DFT results

Crystal	Symmetry	Method	Remark	Maximum zone-center phonon frequency (no LO-TO splitting) [cm^-1]
IrRh	P4/mmm	PET-OMAD-S (machine-learned potential)	without LO-TO splitting	204